Simulation summary

formula, symmetry, system, functional, result
K₂ZrS₃, Cmc2₁, "gap: HSE06, wavelength: 589, thickness: 500", r²SCAN+rVV10, calculated Kane energy of the transition across the least direct gap 0.48 eV
LaMn₂B₆, Immm, -, PBE, largest atomic moment 1.27 μB; magnetisation 0.00 T; size of the spin polarisation at Fermi level 0.0 %; lead of parallel spins over the best other order -30 meV per magnetic atom